Simulation summary

| Crystal | System | Method | Remark | ²H NMR quadrupolar coupling parameter C_Q [MHz] | Electric field gradient asymmetry parameter |
|---|---|---|---|---|---|
| InGaZnO4 in the amorphous state | H atom (neighbours Zn at 1.64 Å (which has 3 O), Ga at 1.68 Å (4 O); nearest O at 2.38 and 2.57 Å) at interstitial H (charge -1; as H on metal; nearest metals Zn at 1.7 Å, Ga at 1.7 Å, Ga at 3.1 Å, In at 3.4 Å and In at 3.4 Å) | r2SCAN | such values missed their lab check, which had only other elements; a learned potential made the glass; usually not the lowest form at this charge; includes a lasting rearrangement of the glass | 0.078 | 0.31 |